Compound	Space group	Theory	ρ × λ (worst axis) [×10⁻¹⁶ Ω m²]
orthorhombic IrPtVW	Pmmm, no. 47	r²SCAN	9.98